DFT results

r2SCAN+rVV10 run on polar orthorhombic (Pca21) Hf0.5Zr0.5O2 with Mg on 9.38% of the cation sites and compensating vacancies on 4.69% of the O sites, stress-free, one quasi-random Zr15Hf14Mg3O61 cell finished: average QTAIM atomic charge of Mg = 1.76 e, average QTAIM atomic charge of Hf = 2.71 e, average QTAIM atomic charge of Zr = 2.69 e, average QTAIM atomic charge of O = -1.37 e
r²SCAN run on random zinc-blende Zn0.667Mg0.333Se alloy finished: mean q_Bader(Mg) = 1.65 e, mean q_Bader(Zn) = 0.84 e, mean q_Bader(Se) = -1.11 e